DFT results

crystal & space group & method & remark & formation energy [eV per atom] \\
\hline
tetragonal Nb1 Rh4 Ta3 & I4/mmm & r2SCAN+rVV10 & doubtful: it includes the strain energy of another functional's geometry & -0.5 \\
orthorhombic F1 Ni1 O2 & C2221 & PBEsol & - & -0.8 \\
monoclinic In1 S3 Sb1 & C2/m & rVV10 & - & -0.5 \\
trigonal Ir1 K1 Te2 & P-3m1 & SG4 & - & -0.5 \\